Crystal; Case; Method; Remark; Result
surface-fluorinated monoclinic HfO2(-111) (F areal density 18.3 nm⁻²); recoil ejection of HfF5 from the surface, kick along the outward normal to the group HfF5 as a whole with ligands that it shared with its neighbours, which has 3 Hf-O and 7 F-Hf bonds to the surface and whose Hf lies 1.78 Å below the highest atom, 1.31 nm² cell at 0 K; PBEsol on r²SCAN geometries; not checked against measurements; frozen-atom removal energy (to take neutral HfF5 far away with every atom frozen) 18.27 eV
H/Si(111) (initially one H atop each surface Si) with 2.6 × 10¹⁴ cm⁻² of the H replaced by I; recoil ejection of SiI from the surface, kick along the outward normal to the group SiI as a whole, which has 3 Si-Si bonds to the surface and whose Si lies 2.48 Å below the highest atom, 1.15 nm² cell at 0 K; HSE06 on r²SCAN geometries; the same calculation in r2SCAN missed its lab check on differences between elements' cohesive energies; frozen-atom removal energy (to take neutral SiI far away with every atom frozen) 6.44 eV